formula	symmetry	case	method	result	experiment
c-HfO₂	-	-	DFT (PBEsol)	ρ_calc 10.88 g/cc; average nearest-neighbor distance 2.185 angstrom; cell length a 5.047 angstrom; closest interatomic contact involving hafnium 2.185 angstrom	density = 10.43 g/cm³ (cubic), a = 5.11 Å (cubic)
In4AlSb2As3	R3m	-	DFT (PBE)	ρ_calc 5.105 g/cc; average nearest-neighbor distance 2.659 angstrom; cell length a 4.446 angstrom; unit-cell edge length c 54.41 angstrom; ⟨d⟩ from the Sb site to its 4 NNs 2.783 angstrom	-
trigonal Hg₂SeTe	No. 156	-	DFT (PBE)	ρ_calc 7.447 g/cc; average nearest-neighbor distance 2.760 angstrom; cell length a 4.572 angstrom; unit-cell edge length c 7.488 angstrom; ⟨d⟩ from the Hg site to its 4 NNs 2.804 angstrom	-
WO3	Pm-3m	-2% biaxial strain in the (110) plane	DFT (PBE)	ρ_calc 7.002 g/cc; average nearest-neighbor distance 1.896 angstrom; shortest bond length from W to its first coordination sphere 1.879 angstrom; d_max from W to its first coordination shell 1.913 angstrom; out-of-plane strain ε⊥ for the (110) orientation 1.552 %	unstrained WO3 (P21/c): density = 7.16 g/cm³
rutile GeO₂	No. 136	-	DFT (PBEsol)	ρ_calc 6.106 g/cc; cell length a 4.435 angstrom; unit-cell edge length c 2.893 angstrom	density = 6.2777 g/cm³ (rutile, 298 K, X-ray density), a = 4.395, c = 2.859 Å (rutile)
3R-MoSe₂	-	-	rev-vdW-DF2	ρ_calc 6.865 g/cc; average nearest-neighbor distance 2.540 angstrom; cell length a 3.307 angstrom; unit-cell edge length c 19.46 angstrom; ⟨d⟩ from the Se site to its 3 NNs 2.540 angstrom	a = 3.292, c = 19.392 Å (3R); MoSe2 (2H, P63/mmc): density = 6.9 g/cm³
ZrTi2O6	C222	-	DFT (PBEsol)	ρ_calc 2.441 g/cc; average nearest-neighbor distance 1.824 angstrom; cell length a 5.777 angstrom; cell parameter along the b axis 10.34 angstrom; unit-cell edge length c 6.449 angstrom; ⟨d⟩ from the Ti site to its 4 NNs 1.809 angstrom	ZrTi2O6 (srilankite, Pbcn): density = 4.77 g/cm³
triclinic LaMnCuIr₂As₁₂	No. 2	-	DFT (PBE)	ρ_calc 8.025 g/cc; average nearest-neighbor distance 2.480 angstrom; cell length a 7.415 angstrom; cell parameter along the b axis 7.456 angstrom; unit-cell edge length c 7.465 angstrom; ⟨d⟩ from the Cu site to its 6 NNs 2.504 angstrom	-
alpha-cristobalite SiO₂	-	-	DFT (PBEsol)	ρ_calc 2.257 g/cc; average nearest-neighbor distance 1.620 angstrom; cell length a 5.025 angstrom; unit-cell edge length c 7.002 angstrom; closest interatomic contact involving silicon 1.620 angstrom	density = 2.3 g/cm³ (cristobalite, listed as specific gravity), a = 4.971, c = 6.928 Å (α-cristobalite)
AlVO3	R3c	-	DFT-LDA	ρ_calc 4.660 g/cc; average nearest-neighbor distance 1.869 angstrom; cell length a 4.853 angstrom; unit-cell edge length c 13.20 angstrom; ⟨d⟩ from the V site to its 6 NNs 1.977 angstrom	-
trigonal NbSn₂S₄Se₂	No. 156	-	PBE+D3(BJ)	ρ_calc 5.166 g/cc; average nearest-neighbor distance 2.575 angstrom; cell length a 3.608 angstrom; unit-cell edge length c 17.58 angstrom; ⟨d⟩ from the Nb site to its 6 NNs 2.577 angstrom	-
orthorhombic Mn₃SeTe₂	No. 44	-	DFT (PBEsol)	ρ_calc 4.890 g/cc; average nearest-neighbor distance 2.576 angstrom; cell length a 4.298 angstrom; cell parameter along the b axis 12.94 angstrom; unit-cell edge length c 6.093 angstrom; ⟨d⟩ from the Mn site to its 4 NNs 2.640 angstrom	-
tetragonal Al₃P₂As	No. 119	-	DFT-LDA	ρ_calc 2.884 g/cc; average nearest-neighbor distance 2.376 angstrom; cell length a 3.897 angstrom; unit-cell edge length c 16.52 angstrom; ⟨d⟩ from the Al site to its 4 NNs 2.386 angstrom	-
AgSb3	Pm-3m	-	DFT (PBE)	ρ_calc 7.688 g/cc; average nearest-neighbor distance 3.306 angstrom; cell length a 4.675 angstrom; ⟨d⟩ from the Sb site to its 12 NNs 3.306 angstrom	-
cubic Al₃InAs₄	No. 215	-0.5% axial strain in the [110] direction	DFT (PBE)	ρ_calc 4.143 g/cc; average nearest-neighbor distance 2.508 angstrom; shortest bond length from Al to its first coordination sphere 2.490 angstrom; d_max from Al to its first coordination shell 2.494 angstrom; mean strain normal to the load axis 0.126 %	-
orthorhombic NbPtAl₂	No. 26	-	DFT (PBEsol)	ρ_calc 9.115 g/cc; average nearest-neighbor distance 2.712 angstrom; cell length a 4.530 angstrom; cell parameter along the b axis 5.688 angstrom; unit-cell edge length c 4.835 angstrom; ⟨d⟩ from the Nb site to its 12 NNs 2.815 angstrom	-
TaVCN	Pmm2	-	DFT (PBE)	ρ_calc 10.53 g/cc; average nearest-neighbor distance 2.158 angstrom; cell length a 2.782 angstrom; cell parameter along the b axis 2.921 angstrom; unit-cell edge length c 10.01 angstrom; ⟨d⟩ from the V site to its 6 NNs 2.144 angstrom	-
tetragonal GeF₂	No. 136	-	rev-vdW-DF2	ρ_calc 3.865 g/cc; average nearest-neighbor distance 2.217 angstrom; cell length a 5.170 angstrom; unit-cell edge length c 3.556 angstrom; closest interatomic contact involving germanium 2.217 angstrom	GeF2 (orthorhombic, P212121): density = 3.64 g/cm³ (298 K)
3C-SiC	F-43m	-	DFT-LDA	ρ_calc 3.268 g/cc; average nearest-neighbor distance 1.877 angstrom; cell length a 4.335 angstrom; closest interatomic contact involving silicon 1.877 angstrom	density = 3.15 g/cm³ (β, single crystal, whisker), a = 4.359 Å (β zincblende, high-purity)
monoclinic GaSc₂AlN₄	No. 10	-	DFT (PBE)	ρ_calc 4.876 g/cc; average nearest-neighbor distance 2.145 angstrom; cell length a 5.277 angstrom; cell parameter along the b axis 3.099 angstrom; unit-cell edge length c 5.373 angstrom; cell angle beta (conventional cell) 109.9 deg	-
Si3Ge5	Cm	-	DFT (PBEsol)	ρ_calc 4.265 g/cc; average nearest-neighbor distance 2.402 angstrom; cell length a 14.67 angstrom; cell parameter along the b axis 3.934 angstrom; unit-cell edge length c 6.815 angstrom; cell angle beta (conventional cell) 117.7 deg	-
trigonal ZrSnS₃Se	No. 156	-	PBE+D3(BJ)	ρ_calc 4.668 g/cc; average nearest-neighbor distance 2.593 angstrom; cell length a 3.685 angstrom; unit-cell edge length c 11.65 angstrom; ⟨d⟩ from the Zr site to its 6 NNs 2.566 angstrom	-
tetragonal In	No. 139	-	DFT (PBE)	ρ_calc 7.011 g/cc; average nearest-neighbor distance 3.295 angstrom; cell length a 3.967 angstrom; unit-cell edge length c 3.456 angstrom	density = 7.3 g/cm³ (face-centred tetragonal, 293.2 K), a = 4.598 Å (tetragonal, 298 K, face-centred cell)
cubic FeCo₂Si	No. 225	(001) in-plane biaxial strain of +0.5%	DFT (PBEsol)	ρ_calc 7.751 g/cc; average nearest-neighbor distance 2.413 angstrom; shortest bond length from Si to its first coordination sphere 2.413 angstrom; d_max from Si to its first coordination shell 2.413 angstrom; out-of-plane strain ε⊥ for the (001) orientation -0.692 %	-